Calculations on interstitial H next to interstitial H in zinc-blende GaSb in F-43m (charge 0, C1 but nearly Cs symmetry, local vibrational mode: the 3rd highest of 4, mainly a rattling of the whole H2 molecule) with PBEsol at r²SCAN's lattice yield a harmonic wavenumber (64-site cell, one k-point) of 594 cm-1.
Calculations on the gas-phase ligand exchange Pt(CH3)3Cp + SiH2Cl2 → Pt(CH3)2CpCl + SiH2ClCH3 with ωB97M-V//ωB97X-D3(BJ) (remark: not checked against measurements) yield a Gibbs energy of reaction at 100 °C and 1 bar of 19.0 kJ/mol, a Gibbs energy of reaction at 200 °C and 1 bar of 19.2 kJ/mol, a Gibbs energy of reaction at 300 °C and 1 bar of 19.3 kJ/mol and a Gibbs energy of reaction at 400 °C and 1 bar of 19.4 kJ/mol.
Calculations on the Ca_La–N_O center in rhombohedral lanthanum aluminate (charge +2, atom: Ca with 1 N at 2.29 Å, 9 O at 2.34 to 2.87 Å and 1 Al at 2.88 Å, part of the defect) with r²SCAN ΔSCF (remark: such values missed their lab check, which had only other elements) yield a core-level Ca 2p binding-energy shift (relative to Ca on La's site at charge -1) of -0.57 eV, an initial-state part of the Ca 2p shift (relative to Ca on La's site at charge -1) of -0.59 eV and a final-state (screening) part of the Ca 2p shift (relative to Ca on La's site at charge -1) of 0.02 eV.
Calculations on cleavage through a sheet of Pt on Ru sites in the (0001) plane of Ru in P63/mmc (3.95 Pt per nm² or 1 per 4 primitive cells of the plane, neutral cell, cut between atomic planes 2.13 Å apart) with RPBE on rescaled r²SCAN geometries (remark: the same calculation in r2SCAN missed its lab check) yield a change in the relaxed work of separation per Pt atom (its segregation energy from the crystal to the new surface, negative if it embrittles) of -0.79 eV and a relative change in the relaxed work of separation (from the pure crystal's) of -10.0 %.
With rev-vdW-DF2, we obtain for CCHCHC* → 2 CHC* on Ir(100) a C-C distance in the transition state (breaking bond) of 2.00 Å, a magnitude of the transition state's imaginary frequency (rigid slab) of 659 cm-1, a net Bader charge on the adsorbate in the transition state of -0.76 e and a zero-point correction to the forward barrier of -0.10 eV.
With r2SCAN, we obtain for a Zn atom (bonded to 5 O; to 4 O without the defect; 3.38 Å from the defect) at an O vacancy (charge +2; the missing O was bonded to 2 Ga and 1 Zn; nearest metals Zn at 2.2 Å, Ga at 2.4 Å, Ga at 2.9 Å, Zn at 3.3 Å and Ga at 3.3 Å) in non-crystalline Ga-Zn oxide of metal composition Ga:Zn = 5:1 (remark: not checked against measurements; a learned potential made the glass; includes a lasting rearrangement of the glass; without the cell's charged background, about 0.2 eV higher per unit of positive charge; with the core hole its sign may differ) an initial-state Zn 1s binding-energy shift (relative to its element's mean in the defect-free film) of -0.31 eV and an initial-state Zn 1s binding-energy shift (relative to the same atom without the defect) of 0.16 eV.
Calculations on the Sc_Hf–V_O center in HZO (HfZrO4) in Pc, monoclinic (polar orthorhombic phase, Hf and Zr in alternate (001) planes, charge 0, spin 1/2, on the O site with 2 Hf and 1 Zr at a mean 2.11 Å, about C1 symmetry, nucleus: Hf with 6 O at 2.02 to 2.22 Å, 3.61 Å from the atom with the most spin) with HSE06 (remark: the isotropic part lacks core polarization) yield an isotropic ¹⁷⁷Hf hyperfine coupling a of 60.5 MHz and an axial ¹⁷⁷Hf hyperfine coupling b (A∥ = a + 2b) of 8.08 MHz.
With ωB97M-V/SMD//B3LYP-D4, we obtain for the aqueous cleavage of the Sn-O bond of Sn(CH3)(OH)2-OSn(OH)2CH3 (a cluster model of a tin-oxo resist) by HF with H3O⁺ (3 extra explicit H2O, [preassociated etchant] = 1 M, via initial coordination of the entering group to the metal) (remark: this method missed its lab check; the metal has fewer neighbors than in many solids, so may react far more easily than its film; the metal may hold too few waters; ωB97M-V's barriers on metals are below measured ones; forms with a further bridge, which can be much lower, were left out) a Gibbs energy barrier at 25 °C (largest rise from the reactants or any minimum reached first) of 33.9 kJ/mol and a log10 of the Eyring rate per bond in s⁻¹ (25 °C, 1 mol/L of preassociated etchant) of 6.9.
With PBEsol, we obtain for the band of the symmetric C-H stretch of CH3 bonded to Si (3 modes per cell) at the reacting site after the step O-H* + SiMe3(NMe2) → O-SiMe3* + HNMe2 on Si(111) with each topmost Si atom capped by a single OH group (1.2 nm² surface cell) (remark: an idealized termination; the product may have lower forms) a mean length of the stretching bonds of 1.104 Å.
With HSE06 on r²SCAN geometries, we obtain for an O atom (bonded to 1 In and 2 Zn; to 2 In and 2 Zn without the defect; 2.53 Å from the defect) at an O vacancy with two H 4.3 Å away (charge 0; as two H on metals; the missing O was bonded to 4 In; the metals nearest to the vacant site are In at 2.2 Å, In at 2.7 Å, In at 2.7 Å, In at 2.9 Å and Zn at 3.0 Å) in non-crystalline In-Zn oxide of metal composition In:Zn = 1:2 (remark: such values missed their lab check; a learned potential made the glass; includes a lasting rearrangement of the glass; the sign means little, as η is near 1) a quadrupole coupling C_Q of ¹⁷O of 4.63 MHz.
Calculations on CH3OH adsorbed on Mo(110) precovered with 8.9 Cl per nm² (1.12 nm² cell) with RPBE//rev-vdW-DF2 (remark: the same calculation in rev-vdW-DF2 missed its lab check on clean surfaces; it binds differently on the clean surface) yield a change in adsorption energy from the clean surface (positive if weaker) of 0.40 eV.
With binary-encounter-Bethe (BEB) theory on G0W0 levels//ωB97X-D3(BJ), we obtain for gaseous CoCp(CO)(OH2) (name: aqua(carbonyl)(cyclopentadienyl)cobalt) (remark: not checked against measurements; a ground state's spin is unsure) an electron-impact ionization rate coefficient (Maxwellian electrons, kT = 2 eV) of 1.2e-15 m³/s, an electron-impact ionization rate coefficient (Maxwellian electrons, kT = 3 eV) of 6.5e-15 m³/s, an electron-impact ionization rate coefficient (Maxwellian electrons, kT = 5 eV) of 3.3e-14 m³/s and an electron-impact ionization rate coefficient (Maxwellian electrons, kT = 10 eV) of 1.5e-13 m³/s.
Calculations on B on Mg's site next to B on Mg's site in MgO in Fm-3m (charge -1, spin 1/2, about C2v symmetry, nucleus: Mg with 6 O at 1.91 to 2.14 Å, 4.4 Å from the atom with the most spin, mean of 2 alike) with PBEsol on HSE06 geometries yield a quadrupole coupling eQVzz/h of ²⁵Mg of -13.6 MHz and a net spin on the atom (in its Voronoi cell) of 0.008 electrons.
With r²SCAN ΔSCF on r²SCAN+rVV10 geometries, we obtain for a C atom (in C4F3; bonded to F and C, and to O of the surface; C-F 1.33 Å, C-C 1.46 Å, C-surface O 1.21 Å) of reacted hexafluorobutadiene (split into 3 × F (on La) and C4F3 (on La and O)) on unfunctionalized (0001) face of hexagonal La2O3 (at a coverage of 0.83/nm²) (remark: not checked against measurements; other products may be lower) an initial-state part of the C 1s shift (relative to C bonded to 2 F and C in gaseous C4F6) of -0.25 eV.
With HISS, we obtain for an O vacancy with added H and OH near the interface of SiO2 on Si(001) (model 3) (depth in a-SiO2 = 5.6 Å, relative to interface 1) (remark: one site in one model; includes a wider rearrangement of the stack; a lower structure may be missing; not checked against measurements) a binding energy (positive if bound) relative to a free H atom and a free OH radical (Fermi level at the VBM of Si) of 7.86 eV.
With LAK on r²SCAN geometries, we obtain for a Ga atom (bonded to 4 O; 2.45 Å from the defect) at interstitial H (charge -1; as a hydroxyl; nearest metals Ga at 2.3 Å, Ga at 2.5 Å, Ga at 2.5 Å, Ga at 2.6 Å and In at 3.0 Å) in non-crystalline In-Ga oxide of metal composition In:Ga = 1:2 (remark: such values missed their lab check; a learned potential made the glass; metals trap two of the electrons, and in HSE06 such forms are almost never as stable as charge +1; includes a lasting rearrangement of the glass; the sign means little, as η is near 1) a quadrupole coupling C_Q of ⁷¹Ga of 24.8 MHz.